First-principles data

* wurtzite GaN with Sc on 33.3% of the cation sites, (0001) film at -2% biaxial strain, one quasi-random Ga32Sc16N48 cell, single domain: r²SCAN (remark: not checked against measurements) piezoelectric stress constant e33 1.01 C/m2, piezoelectric stress constant e31 -0.60 C/m2, piezoelectric stress constant e15 -0.37 C/m2, clamped-film piezoelectric coefficient e31,f -1.06 C/m2
* α-cristobalite SiO₂(101) terminated by 4.9 non-geminal single silanol groups per nm², reaction O-WF5* + Si2H6 → O-WHF4* + SiH2(SiH3)F (ligand swap with a co-reactant; following O-H* + WF6 → O-WF5* + HF; the grafted W is bonded to one O of the surface), A = 1.63 nm² per surface cell: r2SCAN+rVV10 (remark: not checked against measurements) adsorption energy before reaction (negative if bound) -0.38 eV, reaction energy after desorption of the gaseous product, relative to the separated reactants 0.53 eV, reaction energy at the most stable site found, from separated reactants to separated products 0.46 eV, reaction energy from separated reactants to adsorbed products, before desorption 0.09 eV, energy of desorption of the gaseous product 0.44 eV
* unimolecular decomposition of MoOFCl(g) to MoOCl(g) and F(g): CCSD(T)//ωB97X-D3(BJ) (remark: not checked against measurements; some of this molecule's thresholds have a large triples correction) BDE(0 K) 5.59 eV
* bare (110) face of tungsten, HfCl4 adsorbed on a full inhibitor layer of hexafluoroacetylacetone (enol) (bound by Hhfac → C5HO2F6* + ½ H2; 2.0 per nm²), 1.48 nm² surface unit cell, gas-phase pressure of 10 Pa: transition-state theory on optB88-vdW//r2SCAN+rVV10 (remark: not checked against measurements; with estimated vibrations) log10 of the equilibrium site occupancy (fraction of sites) by the intact molecule at 250 °C, neglecting reactions -7.9
* bare (111) face of copper, reaction [C5H7O2]* + HfCp(NMe2)3 → NMe2* + [C5H7O2]Hf(C5H5)(NMe2)2* (HfCp(NMe2)3 = (cyclopentadienyl)tris(dimethylamido)hafnium) at a full inhibitor layer of acetylacetone (enol) (bound by Hacac → C5H7O2* + ½ H2; 2.7 per nm²), less one molecule per cell,, 1.48 nm² surface unit cell, gas-phase pressure of 10 Pa: transition-state theory on optB88-vdW//r2SCAN+rVV10 (remark: not checked against measurements; a product has no bond to the surface, and might desorb; an unconfirmed saddle; with estimated vibrations) log10(k_−1/s⁻¹) for the reverse step at 250 °C -2.2
* hydroxylated rutile SnO2(110), with 4.7 terminal OH and 4.7 bridging OH per nm², reaction O-GaMe2* + H2O → O-GaMe(OH)* + CH4 (co-reactant's ligand exchange; following O-H* + GaMe3 → O-GaMe2* + CH4; the grafted Ga is bonded to one O and one OH of the surface), 1.29 nm² cell: HSE06-D3(BJ)//r2SCAN+rVV10 (remark: not checked against measurements; sensitive to the slab's thickness) adsorption energy before reaction (negative if bound) -0.78 eV, reaction energy after desorption of the gaseous product, relative to the separated reactants -1.27 eV, reaction energy from separated reactants to adsorbed products, before desorption -1.47 eV, energy of desorption of the gaseous product 0.20 eV
* neutral Mo atom interacting with a neutral Tc atom in vacuum, lowest electronic state obtained, classical binary collision, repulsive part of the potential only, energy in the centre-of-mass frame: scalar-relativistic r2SCAN (remark: not checked against measurements) σ_m at 100 eV 4.34 Å², σ_m at 300 eV 2.96 Å², σ_m at 1000 eV 1.75 Å², σ_m at 3000 eV 0.930 Å²
* aqueous-phase acidic hydrolysis of the silicon–nitrogen bond by H₃O⁺ in silicon nitride modeled as the SiH(OH)₂-NHSiH₃ cluster, 3 added explicit waters, c(etchant) = 1 mol/L, along the associative path: r2SCAN-D4/SMD//B3LYP-D4 (remark: this method missed its lab check; the vibrations don't confirm a saddle; ωB97M-V's Si-N barriers are far below those from measured etch rates) activation free energy at 25 °C (largest rise from the reactants or any earlier minimum) 39.4 kJ/mol, lg(k/s⁻¹) per bond from Eyring theory at 25 °C and c(etchant) = 1 mol/L 5.9